Calculations on the (110) surface of Pb2SSe (P4mm) (12.3 Å film) with HSE06@PBE yield an E_vac − E_VBM of 4.84 eV.

Calculations on the (11-20) surface plane of CuYOS (No. 160) (7.6 Å thick) with HSEsol yield an E_vac − E_VBM of 4.95 eV.

With SCAN, we obtain for the (100) surface of rutile GeO2 (P42/mnm) (20.1 Å film) an E_vac − E_VBM of 8.72 eV.

Calculations on a freestanding sheet of GeAsSe (No. 52) (1L) with r2SCAN yield an E_vac − E_VBM of 5.92 eV.